According to binary-encounter-Bethe (BEB) theory on Hartree-Fock orbitals with an ωB97M-V threshold, gaseous CpH (name: cyclopentadiene) (remark: not checked against measurements) has an electron energy at the peak of the ionization cross section of 74 eV. At the binary-encounter-Bethe (BEB) theory on Hartree-Fock orbitals with an ωB97M-V threshold level, gaseous PhNO2 (name: nitrobenzene) (remark: not checked against measurements) shows an electron energy at the peak of the ionization cross section of 85 eV. According to binary-encounter-Bethe (BEB) theory on Hartree-Fock orbitals with an ωB97M-V threshold, gaseous GaF2 (name: gallium difluoride) (remark: not checked against measurements) has an electron energy at the peak of the ionization cross section of 114 eV. According to binary-encounter-Bethe (BEB) theory on Hartree-Fock orbitals with an ωB97M-V threshold, gaseous CF3CF=CH2 (name: 2,3,3,3-tetrafluoropropene) (remark: not checked against measurements) has an electron energy at the peak of the ionization cross section of 111 eV. At the binary-encounter-Bethe (BEB) theory on Hartree-Fock orbitals with an ωB97M-V threshold level, gaseous S2F2 (name: disulfur difluoride) (remark: not checked against measurements) shows an electron energy at the peak of the ionization cross section of 89 eV. According to binary-encounter-Bethe (BEB) theory on Hartree-Fock orbitals with an ωB97M-V threshold, gaseous SCl (name: sulfur monochloride) (remark: not checked against measurements) has an electron energy at the peak of the ionization cross section of 67 eV. According to binary-encounter-Bethe (BEB) theory on Hartree-Fock orbitals with an ωB97M-V threshold, gaseous c-C4H2F4 (name: 3,3,4,4-tetrafluorocyclobutene) (remark: not checked against measurements) has an electron energy at the peak of the ionization cross section of 108 eV. According to binary-encounter-Bethe (BEB) theory on Hartree-Fock orbitals with an ωB97M-V threshold, gaseous NHMe (name: methylaminyl radical) (remark: not checked against measurements; its ionization threshold is unsure) has an electron energy at the peak of the ionization cross section of 80 eV. According to binary-encounter-Bethe (BEB) theory on Hartree-Fock orbitals with an ωB97M-V threshold, gaseous PhOMe (name: anisole) (remark: not checked against measurements) has an electron energy at the peak of the ionization cross section of 78 eV. At the binary-encounter-Bethe (BEB) theory on Hartree-Fock orbitals with an ωB97M-V threshold level, gaseous c-C6H12 (name: cyclohexane) (remark: not checked against measurements) shows an electron energy at the peak of the ionization cross section of 75 eV. According to binary-encounter-Bethe (BEB) theory on Hartree-Fock orbitals with an ωB97M-V threshold, gaseous CH3CF=CH2 (name: 2-fluoropropene) (remark: not checked against measurements) has an electron energy at the peak of the ionization cross section of 86 eV. According to binary-encounter-Bethe (BEB) theory on Hartree-Fock orbitals with an ωB97M-V threshold, gaseous CF3CH2CH3 (name: 1,1,1-trifluoropropane) (remark: not checked against measurements) has an electron energy at the peak of the ionization cross section of 100 eV. According to binary-encounter-Bethe (BEB) theory on Hartree-Fock orbitals with an ωB97M-V threshold, gaseous HNiPr2 (name: diisopropylamine) (remark: not checked against measurements) has an electron energy at the peak of the ionization cross section of 76 eV. At the binary-encounter-Bethe (BEB) theory on Hartree-Fock orbitals with an ωB97M-V threshold level, gaseous Hdmae (name: 2-dimethylaminoethanol) (remark: not checked against measurements) shows an electron energy at the peak of the ionization cross section of 82 eV. At the binary-encounter-Bethe (BEB) theory on Hartree-Fock orbitals with an ωB97M-V threshold level, gaseous Ge2H4 (name: digermene) (remark: not checked against measurements) shows an electron energy at the peak of the ionization cross section of 52 eV. According to binary-encounter-Bethe (BEB) theory on Hartree-Fock orbitals with an ωB97M-V threshold, gaseous nHexNH2 (name: hexylamine) (remark: not checked against measurements) has an electron energy at the peak of the ionization cross section of 76 eV.